First-principles data

Task: estimate the r2SCAN+U result for PuOF$_2$ (C2/c).
Answer: mean Bader charge (Pu) 2.65 e, mean Bader charge (O) -1.19 e and mean Bader charge (F) -0.73 e

Q: What does DFT (r2SCAN) give for Ba$_2$Ga$_4$Al (P2$_1$/m)?
A: The mean Bader charge (Ba) is 1.14 e, the mean Bader charge (Ga) is -0.66 e and the mean Bader charge (Al) is 0.35 e.

Task: estimate the DFT (r2SCAN) result for CsCl-type LaIn (Pm-3m).
Answer: mean Bader charge (La) 1.19 e and mean Bader charge (In) -1.19 e

Task: estimate the DFT (r2SCAN) result for Hg4CdF10 (I4/m).
Answer: mean Bader charge (Hg) 1.38 e, mean Bader charge (Cd) 1.54 e and mean Bader charge (F) -0.70 e